Simulation summary

| Crystal | Symmetry | System | Method | Remark | Result |
|---|---|---|---|---|---|
| (110)-oriented Cs₂PtH₆ surface | #225 | film 6.3 angstroms in thickness | PET-OMat-S (machine-learned potential) | - | surface energy σ 0.14 J/m^2 |
| ordered NaTa₀.₅Nb₀.₅S₃ | #146 | - | WC | - | theoretical energy gap 0.92 eV |
| HfSnS₄ | #164 | N substitutional on S (N_S) (next to 3 Hf), substitution level 1/16 | PBE0 | - | theoretical E_LUMO − E_HOMO 0.000 eV |
| (112̄0)-oriented Ga₂AlAs₃ surface | #156 | film 6.0 angstroms in thickness | r²SCAN | - | CBM depth below vacuum 4.83 eV |
| fluorite-type CoSi₂ | #225 | Ni substitutional on Co (Ni_Co), substitution level 1/8 | r²SCAN | doubtful: it includes the strain energy of another functional's geometry | substitution energy E_sub -0.15 eV |
| MoPt2-type VPt2 | Immm | (001) surface, 12.6 Å film | rev-vdW-DF2 | - | surface energy σ 2.65 J/m^2 |
| Ta₂NbSi₆ | #21 | - | GGA-PBEsol | - | density of states within about 0.2 eV of the Fermi energy 0.372 states/eV per atom |
| (010)-oriented ordered Cd₀.₅Zn₀.₅Te surface | #8 | film 4.4 angstroms in thickness | GGA-PBEsol | - | CBM depth below vacuum 3.20 eV |
| LiAg | P63/mmc | (10-10) surface, 7.6 Å film | GGA-PBEsol | - | electron work function 3.44 eV |
| (100)-oriented LiBeAs surface | #129 | film 9.4 angstroms in thickness | HSE06@PBE | - | VBM depth below vacuum 4.56 eV |
| PtPdGeSi | Pmn21 | (100) surface, 7.2 Å film | r²SCAN | - | electron work function 4.75 eV |
| ordered CdSe₀.₂₅S₀.₇₅ | #215 | - | r²SCAN | - | cell volume per atom 26.3 Å3/atom |
| rutile GeO2 | P42/mnm | neutral Ge vacancy, 24-atom cell, O-rich | SevenNet-0 (machine-learned potential) | - | formation energy 6.47 eV |
| (001)-oriented Ta₂NbC₃ surface | #71 | film 9.5 angstroms in thickness | GGA-PBE | - | mean nearest-neighbor separation 2.174 Å; film thickness measured between the outermost atomic centers 7.955 Å; shortest interatomic contact 2.100 Å |
| LaGeSi | #119 | - | GGA-PBE | - | cell parameter a 4.288 Å; c 15.07 Å; mass per unit volume 5.742 g/cm3; mean nearest-neighbor separation 2.714 Å; shortest interatomic contact 2.371 Å |
| CoPtNi | I4mm | (110) surface, 5.6 Å film | GGA-PBEsol | - | density of states within about 0.2 eV of the Fermi energy 1.440 states/eV per atom; spin polarization near the Fermi level -61.14 %; maximum site-projected spin moment 1.989 μ_B |